DFT results

Calculations on pyrrolidine adsorbed on bare Cu(111) (non-dissociative adsorption, θ = 1.14 nm⁻²) with r2SCAN+rVV10 yield a shortest bond from adsorbate N to surface Cu of 2.12 Å, a largest Δd(C-N) on adsorption of 0.020 Å and a largest C-C bond length change upon adsorption of -0.018 Å.